DFT results

| Formula | Case | Method | Remark | Result |
|---|---|---|---|---|
| homogeneous gas reaction in which SiCl₄ and Zn(C₂H₅)₂ swap ligands to yield SiCl₃CH₂CH₃ and Zn(C₂H₅)Cl | - | ωB97M-V//ωB97X-D3(BJ) | not checked against measurements | ΔH_r(T = 298 K) -103.1 kJ mol⁻¹; reaction free energy ΔG at 100 °C and 1 bar -106.8 kJ mol⁻¹; reaction free energy ΔG at 200 °C and 1 bar -107.8 kJ mol⁻¹; reaction free energy ΔG at 300 °C and 1 bar -108.8 kJ mol⁻¹; reaction free energy ΔG at 400 °C and 1 bar -109.8 kJ mol⁻¹ |
| the gas-phase abstraction WF6 + SiCl3 → WF5 + SiCl3F | - | PBE0-D3(BJ)//ωB97X-D3(BJ) | the same calculation in ωB97M-V missed its lab check on transition metals' reaction enthalpies; strong spin-orbit coupling is left out | ΔH_r(T = 298 K) -128.5 kJ mol⁻¹ |
| gas-phase reaction WF6 + cyclo[NHSiH2NHSiH2] → W(cyclo[NSiH2NHSiH2])F5 + HF | second reactant: a molecular model of a silazane ring of two Si; surface modeled: silicon nitride | PW6B95-D3(BJ)//ωB97X-D3(BJ) | not checked against measurements; a structure keeps a stray imaginary mode | ΔH_r(T = 298 K) 11.6 kJ mol⁻¹ |
| the gas-phase reaction P(OiPr)3 → PH(OiPr)2 + Me2CO | - | ωB97M-V//PBE0-D3(BJ) | not checked against measurements | 298 K reaction enthalpy 125.8 kJ mol⁻¹; reaction free energy at 298 K and 1 bar 68 kJ mol⁻¹; reaction free energy at 500 K and 1 bar 27 kJ mol⁻¹; reaction free energy at 700 K and 1 bar -13 kJ mol⁻¹ |
| gas-phase reaction SiF2I2 → SiF2 + I2 | - | ωB97M(2)//PBE0-D3(BJ) | not checked against measurements | ΔH_r(T = 298 K) 274.4 kJ mol⁻¹ |
| homogeneous gas-phase protolytic reaction between SnCl₂ and HCOOH producing Sn(HCOO)Cl and HCl | - | PBE0-D3(BJ)//ωB97X-D3(BJ) | - | ΔH_r(T = 298 K) 6.0 kJ mol⁻¹ |
| gas-phase reaction Al(CH3CH(CH3)O)Cl2 → Al(CH3)Cl2 + CH3CHO | - | r2SCAN-D4//PBE0-D3(BJ) | not checked against measurements | ΔH_r(T = 298 K) 158.8 kJ mol⁻¹ |
| gas-phase reaction CH3CH2C(O)CHCHCCH → CH2C(O)CHCHCCH + CH3 | - | r2SCAN-D4//PBE0-D3(BJ) | not checked against measurements | ΔH_r(T = 298 K) 314.6 kJ mol⁻¹ |
| homogeneous gas-phase protolytic reaction between SiHCl₃ and HI producing SiCl₃I and H₂ | - | PBE0-D3(BJ)//ωB97X-D3(BJ) | - | ΔH_r(T = 298 K) -58.1 kJ mol⁻¹ |
| gas-phase reaction Br2 → 2 Br | - | ωB97M-V//PBE0-D3(BJ) in PySCF | not checked against measurements | ΔH_r(T = 298 K) 176.3 kJ mol⁻¹ |
| the gas-phase reaction PH2(nPr) → PH + C3H8 | - | ωB97M(2)//PBE0-D3(BJ) | not checked against measurements | 298 K reaction enthalpy 195.1 kJ mol⁻¹ |
| gas-phase reaction Al(MeCp)Cl2 → AlCl2 + MeCp | - | rev-vdW-DF2//PBE0-D3(BJ) | not checked against measurements | ΔH_r(T = 298 K) 299.9 kJ mol⁻¹ |
| gas-phase ligand exchange Ni(CH2CHCH2)Cp + Al(CH3)2Cl → NiCpCl + Al(CH2CHCH2)(CH3)2 | - | r2SCAN-D4//ωB97X-D3(BJ) | not checked against measurements | ΔH_r(T = 298 K) 117.7 kJ mol⁻¹ |
| oxidative addition Pt(CH₃)₂(g) + SiH₄(g) → PtH(SiH₃)(CH₃)₂(g) | - | ωB97M-V//ωB97X-D3(BJ) | this method missed its lab check on transition metals' reaction enthalpies; a species has a lower, rearranged form; the bond is only partly broken in the product | ΔH_r(T = 298 K) -85.2 kJ mol⁻¹; reaction free energy ΔG at 100 °C and 1 bar -36.7 kJ mol⁻¹; reaction free energy ΔG at 200 °C and 1 bar -23.3 kJ mol⁻¹; reaction free energy ΔG at 300 °C and 1 bar -10.0 kJ mol⁻¹; reaction free energy ΔG at 400 °C and 1 bar 3.1 kJ mol⁻¹ |
| gas-phase reaction YMe3 + NH3 → YMe2(NH2) + CH4 | - | PBE0-D3(BJ) | not checked against measurements | 298 K reaction enthalpy -120.9 kJ mol⁻¹; reaction entropy ΔS_r (298 K, 1 bar) -4 J/(mol K) |
| gas-phase reaction Nb(OEt)5 + H2 → NbH(OEt)4 + EtOH | - | PBE0-D3(BJ) | not checked against measurements | 298 K reaction enthalpy 106.6 kJ mol⁻¹; reaction entropy ΔS_r (298 K, 1 bar) 60 J/(mol K) |